According to HISS, interstitial cobalt (Co_i) in alpha-Al2O3 (total spin moment of 1 μB in the 0 charge state and 0 μB in the -1 charge state) (remark: one charge is never the lowest (negative U); this method missed its lab check) has a transition level above valence band (0/-1) of 8.19 eV and a transition level below conduction band (0/-1) of 1.26 eV. At the r²SCAN+rVV10 level, a free-standing (111) film of 8 cation layers cut from polar orthorhombic (Pca21) Hf0.5Zr0.5O2 (polar axis c, Hf and Zr in alternate planes, with 1 × (OH⁻ added on the positive face and H⁺ added on the negative face) per 45 Å² cell) (remark: not checked against measurements) shows a surface stress along the cell's 7.14 Å edge (positive if tensile) of 5.42 N/m, a surface stress perpendicular to the cell's 7.14 Å edge (positive if tensile) of 2.94 N/m and a magnitude of the shear surface stress along the cell's 7.14 Å edge of 0.14 N/m. At the optB88-vdW//rev-vdW-DF2 level, the elementary step CH3C(O)CCHC(CCH)CH(CH)CH2* + * → CH3C(O)CCHC(CCH)CH(C)CH2* + H* on Ru(10-15) (remark: not checked against measurements) shows a reaction energy (each species adsorbed separately) of -0.08 eV. At the DFT (r2SCAN) level, an O atom (of a hydroxyl; neighbours Ga at 1.90 Å (which has 4 O), In at 2.29 Å (5 O); H at 0.985 Å; 0.98 Å from the defect) at interstitial H (charge +1; as a hydroxyl; nearest metals Ga at 2.4 Å, Zn at 2.5 Å, In at 2.7 Å, Ga at 2.8 Å and In at 3.1 Å) in amorphous InGaZnO4 (remark: not checked against measurements; a learned potential made the glass; without the cell's charged background, about 0.2 eV higher per unit of positive charge; with the core hole its sign may differ) shows an initial-state O 1s binding-energy shift (relative to its element's mean in the defect-free film) of 0.49 eV and an initial-state O 1s binding-energy shift (relative to the same atom without the defect) of 1.06 eV. At the rev-vdW-DF2 level, the cyclo[CH2CH2CH2CHCH] surface species on molybdenum (111) shows a zero-point energy change on adsorption of -0.05 eV, a net Bader charge on the adsorbate of -0.74 e, a work function change on adsorption (one adsorbate per 1.2 nm²) of -0.48 eV and a highest harmonic wavenumber of the adsorbate of 2991 cm-1. At the rev-vdW-DF2 level, SiI2N(CH3)2(ads) on NbSi2(10-12) with Si termination (remark: some starts fell apart, so it may be short-lived) shows a net Bader charge on the adsorbate of -0.57 e, a work function change on adsorption (one adsorbate per 1.53 nm²) of -0.49 eV and a highest harmonic wavenumber of the adsorbate of 3042 cm-1. At the TASK on r²SCAN geometries level, cadmium-doped P6₃mc GaN with 2.08% substitution on the gallium sublattice (9.2×10²⁰ dopant atoms/cm³) (periodic dopants in the neutral charge state, lattice vectors of the r2SCAN-relaxed undoped host, spin-orbit effects omitted) (remark: not checked against measurements) shows a shift on doping of the lowest level into which the valence band edge splits (minority spin) of -0.272 eV, a spectral weight of the lowest level into which the valence band edge splits (minority spin) of 23 %, a shift on doping of the second-lowest level into which the valence band edge splits (minority spin) of 0.165 eV and a spectral weight of the second-lowest level into which the valence band edge splits (minority spin) of 74 %. At the optB88-vdW//r²SCAN+rVV10 level, the reaction [C8H17S]* + HfCl4 → Cl* + [C8H17S]HfCl3 at a full inhibitor layer of 1-octanethiol (bound by OctSH → C8H17S* + ½ H2; 6.1 per nm²), less one molecule per cell, on bare copper(111) (simulation cell cross-section 1.48 nm²) (remark: not checked against measurements; from a constrained structure, not a true saddle; the products lie above the transition state; the top may be a constrained point on the way into the layer) shows a transition-state energy (relative to the separated reactants) of 0.73 eV.